DFT results

* InGaSSe (Pmn21, No. 31), (100) surface plane, 7.8 Å thick layer: HLE16 electron affinity (EA) 5.5 eV
* Cd4ZnS5 (I-4, No. 82): r²SCAN conduction-band effective mass 0.16 m_0
* CaNi4Sb2 (P42/mnm, No. 136), (100) surface plane, 3.8 Å thick layer: HSE mean density of states in a window of roughly ±0.2 eV centred on EF 0.480 states/eV per atom
* Sr2CaZn9 (C2/m, No. 12), (100) surface plane, 13.5 Å thick layer: GGA-PBEsol work function φ 3.0 eV
* Co3Ni8 (C2/m, No. 12), (100) surface plane, 3.8 Å thick layer: HSEsol mean density of states in a window of roughly ±0.2 eV centred on EF 0.251 states/eV per atom, spin polarization near the Fermi level 0.71 %, max. atomic spin moment ms 2.257 Bohr magnetons
* TiSnPtS6 (Cm, No. 8), 2D form, 2-layer stack: r2SCAN+SOC (remark: doubtful) ionization potential 6.4 eV
* Zr2MoRh (Fm-3m, No. 225), neutral Mo-on-Rh antisite defect, 32-atom cell, μi = μi(pure element): LAK (remark: doubtful: it includes the strain energy of another functional's geometry) E_f 2.6 eV
* FeIr2Ni8 (C2/m, No. 12), (110) surface plane, 3.4 Å thick layer: HSE (remark: doubtful: it includes the strain energy of another functional's geometry) surface energy per unit area 2.1 J/m2
* WSTe (Imm2, No. 44), 2D form, 2-layer stack: optB88-vdW calculated band gap Eg 1.0 eV
* Ba2Mg3Ag (R-3m), Cs substituting for Ba, 1 in 8: HSE mean density of states in a window of roughly ±0.4 eV centred on EF 0.722 states/eV per atom
* FrNaH2 (P4/nmm, No. 129), (100) surface plane, 4.5 Å thick layer: HISS ionization potential 4.7 eV
* MoAs2 (C2/m, No. 12), Se replacing Mo, 1 out of 12: r²SCAN unit cell dimension a 9.172 Å, b 3.432 Å, c 7.657 Å, mean dopant-site bond length (CN = 11) 3.065 Å, ΔV_atom/V_atom 2.886 %
* In4P2AsSb (Cm, No. 8): HSE calculated largest gap near EF 0.410 eV, calculated energy separation between the highest filled and lowest empty states 0.410 eV
* Mg2Pt6B (Fm-3m, No. 225), Cd replacing Mg, 1 out of 8: optB86b-vdW mean density of states in a window of roughly ±0.4 eV centred on EF 0.498 states/eV per atom
* MoCr2 (Fd-3m, No. 227), neutral Mo-on-Cr antisite defect, molybdenum-rich, 24 atoms/cell: PET-OMat-S (machine-learned potential) E_f 0.7 eV
* BaSeS (Cmcm), neutral Ba vacancy, 30-atom cell, from the pure elements: rVV10 E_f 5.4 eV
* YAu2Ga2 (I4/mmm, No. 139): mBEEF mean density of states in a window of roughly ±0.4 eV centred on EF 0.439 states/eV per atom
* Bi2STeI2, neutral S-on-Te antisite defect in a sheet, 36-atom cell, μi = μi(pure element): AM05 (remark: doubtful: it includes the strain energy of another functional's geometry) E_f -0.2 eV
* Sc2Ag6As4O15N (Cm, No. 8): sX-LDA calculated largest gap near EF 2.307 eV, calculated energy separation between the highest filled and lowest empty states 2.307 eV, max. atomic spin moment ms 0.717 Bohr magnetons
* Sc3Zn2Ga (P4/mmm, No. 123), (110) surface plane, 7.0 Å thick layer: HSE (remark: doubtful: it includes the strain energy of another functional's geometry) surface energy per unit area 1.4 J/m2
* Sr2SiO4 (Fddd, No. 70), (010) surface plane, 7.6 Å thick layer: GW (G0W0@r2SCAN) calculated band gap Eg 4.9 eV
* MgLi3 (Pm-3m, No. 221), Al replacing Li, 1 out of 24: LDA (remark: doubtful) ΔE_sub -0.3 eV
* In3Ga4P6As (Imm2, No. 44), S replacing P (site 3 of 6), 1 out of 12: HSE (remark: doubtful: it includes the strain energy of another functional's geometry) ΔE_sub 0.7 eV
* Hf2In5 (P4/mbm), (100) surface, 15.3 Å film: HSE mean density of states in a window of roughly ±0.2 eV centred on EF 0.538 states/eV per atom